Simulation summary

formula & space group & system & method & remark & result \\
\hline
inverse Heusler Mn$_2$CoAl & - & +0.8% (001) biaxial strain & MACE-MPA-0 (machine-learned potential) & - & lowest Γ-point phonon frequency excluding acoustic modes (imaginary reported as negative) 164.0 cm⁻¹ \\
YAl$_2$BN$_4$ & No. 38 & - & PBE+D3(BJ) & - & ρ$_{calc}$ 3.191 g/cc; mean nearest-neighbour distance 1.752 Å; lattice parameter a 3.058 Å; lattice parameter b 12.23 Å; cell parameter along the c axis 11.68 Å; mean Y-site bond distance (CN = 3) 2.026 Å \\
hafnium zirconium selenide (HfZrSe$_4$) & No. 164 & +1.5% (0001) biaxial strain & PBE+D3(BJ) & without LO-TO splitting & highest optical phonon frequency at Γ 250 cm⁻¹ \\
indium scandium aluminum nitride (InScAl$_2$N$_4$) & No. 111 & - & HSE06 hybrid DFT & - & theoretical smallest valence-to-conduction band gap at the same k-point 3.789 eV \\
intermetallic Ti$_2$Nb$_5$ & No. 12 & - & revPBE & - & mean density of states in a window of roughly ±0.2 eV centred on E$_F$ 1.552 states/eV per atom \\
Na3ScF6 & P21/c & - & DFT (PBE) & doubtful: it includes the strain energy of another functional's geometry & ΔH$_f$ -3.25 eV/atom \\
W$_5$Ge$_3$Si$_7$ & No. 42 & +2.25% (001) biaxial strain, out-of-plane dimension fixed & SCAN & - & mean density of states in a window of roughly ±0.4 eV centred on E$_F$ 0.142 states/eV per atom \\
GaAlNAs & No. 25 & - & DFT (PBEsol) & - & mean density of states in a window of roughly ±0.2 eV centred on E$_F$ 0.158 states/eV per atom; average v$_F$ 4.577 10⁵ m/s \\
TiTaNbC3 & P3m1 & - & DFT-LDA & - & lattice parameter a 3.096 Å; cell parameter along the c axis 7.551 Å; ρ$_{calc}$ 9.478 g/cc; mean nearest-neighbour distance 2.176 Å; minimum distance from Ti to its nearest neighbors 2.154 Å; longest Ti bond length in the first coordination shell 2.173 Å \\
chromium aluminum tantalum selenide (Cr$_2$AlTaSe$_6$) & No. 146 & - & DFT-LDA & doubtful: it includes the strain energy of another functional's geometry & ΔH$_f$ -0.54 eV/atom \\
baddeleyite-type HfO$_2$ & - & - & WC & - & directional harmonic mean hole mass ⟨1/m$_h$*⟩⁻¹ 2.232 m₀ \\
PdAuSn8 & C222 & -1.5% biaxial strain in the (100) plane & r2SCAN meta-GGA & - & lattice parameter a 6.615 Å; lattice parameter b 11.66 Å; cell parameter along the c axis 6.360 Å; ρ$_{calc}$ 8.480 g/cc; mean nearest-neighbour distance 2.811 Å; minimum distance from Pd to its nearest neighbors 2.798 Å \\